Simulation summary

When C14H10Cl4Fe2N8 in No. 14 is calculated with r2SCAN+rVV10, the 44 component of the elastic stiffness tensor in Voigt notation is 6.9 GPa, the 55 component of the elastic stiffness tensor in Voigt notation is 9.0 GPa, the 66 component of the elastic stiffness tensor in Voigt notation is 6.4 GPa, the 15 component of the elastic stiffness tensor in Voigt notation is 10.0 GPa, the 25 component of the elastic stiffness tensor in Voigt notation is -1.7 GPa and the 35 component of the elastic stiffness tensor in Voigt notation is -0.5 GPa.
When Hf2ZrPdCu2Al3 in Amm2 is calculated with r²SCAN, the 44 component of the elastic stiffness tensor in Voigt notation is 73.8 GPa, the 55 component of the elastic stiffness tensor in Voigt notation is 107 GPa and the 66 component of the elastic stiffness tensor in Voigt notation is 105 GPa.
When EuO12P4Rb in No. 14 is calculated with r²SCAN, the 11 component of the elastic stiffness tensor in Voigt notation is 90.6 GPa, the 12 component of the elastic stiffness tensor in Voigt notation is 38.0 GPa, the 13 component of the elastic stiffness tensor in Voigt notation is 32.9 GPa, the 22 component of the elastic stiffness tensor in Voigt notation is 101 GPa, the 23 component of the elastic stiffness tensor in Voigt notation is 49.2 GPa and the 33 component of the elastic stiffness tensor in Voigt notation is 107 GPa.
We ran r²SCAN on Ca2B2O5 in P212121 and found that its 11 component of the elastic stiffness tensor in Voigt notation is 120 GPa, its 12 component of the elastic stiffness tensor in Voigt notation is 54.7 GPa, its 13 component of the elastic stiffness tensor in Voigt notation is 65.6 GPa, its 22 component of the elastic stiffness tensor in Voigt notation is 197 GPa, its 23 component of the elastic stiffness tensor in Voigt notation is 64.9 GPa and its 33 component of the elastic stiffness tensor in Voigt notation is 159 GPa.
When NbMnPd6 in P4/mmm is calculated with r²SCAN, the 11 component of the elastic stiffness tensor in Voigt notation is 262 GPa, the 12 component of the elastic stiffness tensor in Voigt notation is 146 GPa, the 13 component of the elastic stiffness tensor in Voigt notation is 145 GPa, the 33 component of the elastic stiffness tensor in Voigt notation is 252 GPa, the 44 component of the elastic stiffness tensor in Voigt notation is 106 GPa and the 66 component of the elastic stiffness tensor in Voigt notation is 107 GPa.
We ran r²SCAN on CaO8P2Ti in No. 12 and found that its 44 component of the elastic stiffness tensor in Voigt notation is 68.4 GPa, its 55 component of the elastic stiffness tensor in Voigt notation is 52.5 GPa, its 66 component of the elastic stiffness tensor in Voigt notation is 59.4 GPa, its 15 component of the elastic stiffness tensor in Voigt notation is -26.5 GPa, its 25 component of the elastic stiffness tensor in Voigt notation is -25.8 GPa and its 35 component of the elastic stiffness tensor in Voigt notation is -10.4 GPa.
We ran r²SCAN on CuGe2P3 in Imm2 and found that its 11 component of the elastic stiffness tensor in Voigt notation is 167 GPa, its 12 component of the elastic stiffness tensor in Voigt notation is 30.1 GPa, its 13 component of the elastic stiffness tensor in Voigt notation is 66.5 GPa, its 22 component of the elastic stiffness tensor in Voigt notation is 188 GPa, its 23 component of the elastic stiffness tensor in Voigt notation is 59.3 GPa and its 33 component of the elastic stiffness tensor in Voigt notation is 145 GPa.
We ran r2SCAN+U on CoO6RhY2 in No. 14 and found that its 11 component of the elastic stiffness tensor in Voigt notation is 296 GPa, its 12 component of the elastic stiffness tensor in Voigt notation is 194 GPa, its 13 component of the elastic stiffness tensor in Voigt notation is 125 GPa, its 22 component of the elastic stiffness tensor in Voigt notation is 355 GPa, its 23 component of the elastic stiffness tensor in Voigt notation is 145 GPa and its 33 component of the elastic stiffness tensor in Voigt notation is 371 GPa.